Simulation summary

TiAl (P4/mmm, no. 123), (110) facet, L1₀, 16.9 Å slab relaxed in a 1×1 surface cell, cleaved between planes 1.41 Å apart, Al-terminated on one face and Ti-terminated on the other, Ti atom 1.29 Å below the outermost atom of the Al-terminated face by DFT-r2SCAN (remark: r2SCAN probably overstates the clean faces' magnetism) => outward displacement from the ideal bulk position 0.03 Å, in-plane displacement from the bulk position 0.00 Å, Bader charge 0.78 e, minimum Ti-Al distance 2.786 Å, on-site magnetic moment m 0.06 μB
bare Ti(0001), surface Ti atom (bonded to H and 10 Ti; 0.2 Å below the adsorbate-free surface's top heavy atom) beside reacted acetylacetone (enol) (split into C5H7O (on Ti), O (on Ti) and H (on Ti)), coverage 0.84 per nm² by RPBE ΔSCF on r2SCAN+rVV10 geometries (remark: its lab check passed, but had no case like this; other products may be lower) => binding energy of the Ti 2p3/2 photoemission line (zero at the Fermi level, calibrated using one measured line) 453.53 eV, Ti 2p3/2 chemical shift referenced to the substrate's own Ti 2p3/2 line -0.20 eV
pristine Au(111) slab, band of the rock of CH3 bonded to N (the highest in wavenumber of 4 such; one mode per cell) at the reacting site after the step SiMe3(NMe2) → SiMe3* + NMe2*, simulation cell of 1.2 nm² by r2SCAN+rVV10 (remark: such values missed their lab check in r2SCAN+rVV10; the real surface's full reconstruction is left out; the product may have lower forms) => harmonic vibrational frequency 1201 cm-1, harmonic frequency ω of the deuterated analog (D for H) 1042 cm-1
ordered ZnSe0.25S0.75 (P-43m, no. 215), Mg substitutional on Zn (MgZn), ordered phase of the alloy by DD-RSH-CAM => shortest Mg–S bond length, q = 0 2.40 Å, displacement of Mg from the lattice site in charge state 0 0.02 Å
Nb_6 on β-Mo2N-structured tetragonal W2N(001), bare surface, lowest-energy isomer identified, without surface reaction by r2SCAN+rVV10 (remark: this method missed its lab check; a larger cell may hold a lower, longer shape; rests on an intact structure that is metastable against reacting with the surface; the slab's magnetism may be an artefact; the surface is metastable, as it has a lower form) => energy per atom to break the cluster up completely into isolated adatoms on the surface 0.71 eV, formation energy per metal atom (reference: bulk metal) 0.42 eV, per-atom atomisation energy of the adsorbed cluster into gas-phase atoms, leaving the clean slab 6.34 eV, ΔE of fission into supported clusters of size 4 and 2 1.23 eV, ΔE of fission into supported clusters of size 3 and 3 1.62 eV
gaseous SeMe(NHtBu), name: (tert-butylamido)(methyl)selenium by ωB97X-D3(BJ) => Hirshfeld charge of the selenium atom 0.05 e, Hirshfeld charge of the methyl ligand 0.01 e, summed Hirshfeld atomic charges of the tert-butylamido ligand -0.06 e
bare β-Si3N4(10-10), surface Si atom (bonded to 3 N, and to Cl of the adsorbate; 0.4 Å above the adsorbate-free surface's top heavy atom) beside reacted SiMe3Cl (split into C3H9Si (on N) and Cl (on Si)), coverage 0.76 per nm² by PBEsol ΔSCF on r2SCAN+rVV10 geometries (remark: its lab check passed, but had no case like this; other products may be lower) => binding energy Eb of the silicon 2p3/2 level with respect to the vacuum level of the surface without adsorbates (calibrated to one measured line) 107.89 eV, Si 2p3/2 chemical shift referenced to the substrate's own Si 2p3/2 line 0.61 eV
bare β-Ga2O3(010), surface Ga atom (bonded to 3 O, and to C of the adsorbate; 0.1 Å above the adsorbate-free surface's top heavy atom) beside reacted ZnEt2 (split into C2H5Zn (on Ga and O) and C2H5 (on Ga)), coverage 0.73 per nm² by r2SCAN on r2SCAN+rVV10 geometries (remark: the surface is metastable, as it has a lower form; other products may be lower) => initial-state Bader charge of Ga (no core hole) 1.67 e, Bader charge of Ga with the core hole (hole charge included) 2.02 e
gas-phase conversion of SiF2(CH3)2 to SiF3CH3 via protonolysis by HF with release of CH4 by ωB97M-V//ωB97X-D3(BJ) (remark: this method missed its lab check on activation energies) => singlet TS enthalpy relative to isolated reactants (T = 298 K) 130.2 kJ/mol
CH3 on Al/Ru-terminated RuAl(110) by detailed balance with unit sticking on rev-vdW-DF2 (remark: this method missed its lab check on binding energies) => desorption rate constant at 200 °C, log10(k/s⁻¹) -6.2, desorption rate constant at 300 °C, log10(k/s⁻¹) -2.2, desorption rate constant at 400 °C, log10(k/s⁻¹) 0.5
adlayer of dmap on Al/Cu-terminated θ-CuAl2(101), 1.88 nm² cell, dmap: 1-dimethylamino-2-propoxide by r2SCAN+rVV10//rev-vdW-DF2 (remark: not checked against measurements; the surface itself rearranges; a forced packing, past saturation) => adsorbate formation energy, averaged over the adlayer at 4.8/nm², with respect to CH4(g), H2O(g), NH3(g) and H2(g) 4.08 eV
non-crystalline In–Ga–Zn oxide with [In]:[Ga]:[Zn] = 2:1:2, In atom (bonded to 6 O; 2.67 Å from the defect) at interstitial H (charge +1; as a hydroxyl; nearest metals In at 2.6 Å, Zn at 2.7 Å, In at 2.7 Å, Ga at 2.7 Å and In at 3.0 Å) by HSE06 on r2SCAN geometries (remark: such values missed their lab check, which had only other elements; a learned potential made the glass) => QCC C_Q for In-115 -106 MHz
the gas-phase dissociation Y(NEtMe)2(OH) → Y(NEtMe)2 + OH by r2SCAN-D4//ωB97X-D3(BJ) (remark: not checked against measurements) => D_0 5.25 eV
clean GaN(10-10), surface Ga atom (bonded to 3 N, and to F of the adsorbate; 0.1 Å above the adsorbate-free surface's top heavy atom) beside reacted NF3 (split into N2 (with N from the slab, on Ga) and 3 × F (on Ga)), 1.01 nm⁻² coverage by r2SCAN ΔSCF on r2SCAN+rVV10 geometries (remark: its lab check passed, but had no case like this; other products may be lower) => Ga 2p3/2 chemical shift referenced to the substrate's own Ga 2p3/2 line -0.25 eV, initial-state contribution to the Ga 2p3/2 core-level shift relative to the substrate peak -0.75 eV, ΔBE_final(Ga 2p3/2) vs. substrate peak 0.50 eV
COOH on N(CH3)2-precovered Mo(321) (3.6 N(CH3)2/nm²), A = 1.11 nm² by rev-vdW-DF2 => d(O_ads–Mo_surf), shortest 2.17 Å, d(C_ads–Mo_surf), shortest 2.11 Å, longest intra-adsorbate O-C bond length 1.36 Å, intramolecular O–H bond length of the adsorbed species 0.98 Å
LaAlO3 with an amorphous structure, one H2O molecule by r2SCAN on r2SCAN+rVV10 geometries (remark: not checked against measurements; a learned potential made the glass; for the intact gas, which may also react with the glass; may be too low, as a cell with no path isn't counted; in some cells the gas reacts beyond the saddle, or one of the path's saddles is unconfirmed, so the barrier may be too low, or a lower path may be missing) => barrier to permeation (highest point of the easiest path through the glass, relative to the free gas, median from one cell) 1.78 eV, barrier to diffusion (highest point of the easiest path through the glass, relative to the lowest site, median from one cell) 2.67 eV
Ni3Si (Pm-3m), Be migration by the vacancy mechanism, on Ni's site, paired with a vacancy of Ni by optB86b-vdW on r2SCAN geometries (remark: the same calculation in r2SCAN missed its lab check; an upper bound) => Ea for diffusion at constant cv 0.92 eV
gaseous WO2(NEt2)2, name: bis(diethylamido)dioxotungsten by ωB97M-V without VV10//ωB97X-D3(BJ) (remark: not checked against measurements) => mean static electronic polarisability 24.2 Å3
wurtzite BeO, complex of a Li substitutional on Be and an O vacancy (LiBe–VO), charge state -1 by DFT-r2SCAN (remark: such values missed their lab check) => O 1s XPS binding energy shift from the pristine host (initial-state approximation, one atom 2.2 Å away from the defect center) -1.51 eV, initial-state O 1s core-level binding-energy shift relative to the perfect crystal, averaged over 2 atoms 2.3 Å from the defect center -1.58 eV, O 1s XPS binding energy shift from the pristine host (initial-state approximation, one atom 2.5 Å away from the defect center) -0.56 eV, initial-state O 1s core-level binding-energy shift relative to the perfect crystal, averaged over 4 atoms 2.8 Å from the defect center -0.56 eV, O 1s XPS binding energy shift from the pristine host (initial-state approximation, one atom 3.2 Å away from the defect center) -0.49 eV
amorphous Ga-Zn oxide (Ga:Zn = 1:5), O atom (bonded to 4 Zn; 2.91 Å from the defect) at an O vacancy holding two H (charge +2; as one H on metal and a hydroxyl; the missing O was bonded to 4 Zn; nearest metals Zn at 1.9 Å, Zn at 2.0 Å, Zn at 2.4 Å, Zn at 2.7 Å and Zn at 3.5 Å) by DFT-r2SCAN (remark: such values missed their lab check; a learned potential made the glass; the sign means little, as η is near 1) => NQCC C_Q for ¹⁷O -2.39 MHz, quadrupolar asymmetry parameter ηQ 0.94
α-cristobalite SiO2(101) with a single-silanol density of 4.9 nm⁻², band of the O-H stretch of weakly hydrogen-bonded OH bonded to Si (the highest in wavenumber of 3 such; one mode per cell) at the reacting site after the step Hf-O-H* + TiCl4 → Hf-O-TiCl3* + HCl (earlier: HfCl4 binds at O-H and loses Cl as HCl, then H2O replaces the grafted group's Cl with OH, releasing HCl (three times)), simulation cell of 1.6 nm² by r2SCAN+rVV10 (remark: such values missed their lab check in r2SCAN+rVV10; the product may have lower forms; rough for a hydrogen-bonded group) => Morse-corrected vibrational frequency 3589 cm-1
N out-diffusion at Al-terminated NiAl(100), 1.5 N nm⁻², initial state: lowest-energy site 2.15–4.3 Å deep, final state: lowest-energy site ≤ 2.15 Å deep by RPBE + harmonic transition-state theory on rescaled rev-vdW-DF2 geometries and vibrations (remark: not checked against measurements; run without spin, though it may be magnetic) => log₁₀(k/s⁻¹) at 200 °C 9.7, log₁₀(k/s⁻¹) at 300 °C 10.3, log₁₀(k/s⁻¹) at 400 °C 10.7
non-crystalline In-Ga oxide of metal composition In:Ga = 3:1, O atom (bonded to 4 In; 3.89 Å from the defect) at interstitial H (charge -1; as a hydroxyl; nearest metals Ga at 2.3 Å, In at 2.7 Å, In at 2.8 Å, In at 2.9 Å and In at 3.1 Å) by LAK on r2SCAN geometries (remark: such values missed their lab check; a learned potential made the glass; metals trap two of the electrons, and in HSE06 such forms are almost never as stable as charge +1; includes a lasting rearrangement of the glass) => NQCC C_Q for ¹⁷O 1.63 MHz
pair of oxygen atoms replacing neighboring selenium atoms on opposite faces of a free-standing 2H-phase MoSe2 monolayer by rev-vdW-DF2 (remark: not checked against measurements) => E_bind for neutral defects (positive = bound) 0.16 eV